Zr₄InN₃ (P6₃/mmc, no. 194), neutral In interstitial (Inᵢ), periodic cell with 48 atoms
functional: r²SCAN+SOC
electronic density of states near the Fermi level (within about 0.4 eV): 0.314 states/eV per atom

Sb₂AsTe₂ (C2/m, no. 12)
functional: HSEsol
theoretical bandgap energy: 0.00 eV

Cr3Si-type trimolybdenum silicide, substitutional Cr on the Si site (Cr_Si), sublattice concentration 1/8
functional: r2SCAN
substitution energy E_sub: 2.03 eV

(010) Sr₂Pt₂In surface (C2/c, no. 15), 11.9 Å slab
functional: PBEsol
E_vac − E_F: 3.06 eV